Simulation summary

crystal & space group & system & functional & remark & result \\
\hline
Cu2BaO4 & Cmmm, #65 & - & r²SCAN+rVV10 & - & calculated Kane parameter Ep for the transition across the lowest direct bandgap 0.04 eV \\
WB3As5 & P63mc, #186 & - & r2SCAN & - & formation enthalpy -0.06 eV per atom \\
SrCsAsSe4(100) slab & Pnma, #62 & - & r²SCAN+rVV10 & - & VBM depth below vacuum 4.02 eV \\
FeNaK2F6 & Fm-3m, #225 & - & r2SCAN & - & formation enthalpy -2.96 eV per atom \\
TiTa2Re2 & I4/mmm & - & PBEsol & - & electrical resistivity of a square nanowire 8 nm wide at 300 K (with SOC) 17.4 micro-ohm cm \\
InCdMgAsSe2 & P3m1, #156 & - & TASK & - & calculated energy difference ΔEg between the smallest direct and fundamental band gaps in TASK 0.00 eV \\
Al2GaAs3 & Imm2, #44 & - & r2SCAN & - & modulus of rigidity 46 GPa; Young's modulus E 114 GPa \\
Sc2Ba4NaB8O18ICl2 & P42nm, #102 & - & r2SCAN & without LO-TO splitting & highest phonon wavenumber at q = 0 (without LO–TO splitting) 1424 cm⁻¹ \\
LiCaPO4 & P31c & - & PBE0 & - & total magnetic moment per atom 0.00 μ_B/atom \\
Fe16MnV2Ti5Si8 & I4/mmm, #139 & double counting: fixed, bands: r2scan, kelvin: 600 & r²SCAN+DMFT at 600 K with a fixed double counting & with mostly assumed scattering & S²σ (paramagnetic, DMFT, T = 600 K) 4.1 μW/(cm K²); electronic thermal conductivity κe in the paramagnetic state at 600 K from DMFT 2.7 W/m·K \\
Na3LaB2S6 & P21/c & - & HSE06 & - & formation enthalpy -1.24 eV per atom \\
VGaO4 & Cc, #9 & - & r2SCAN & - & modulus of rigidity 12 GPa; Young's modulus E 30 GPa \\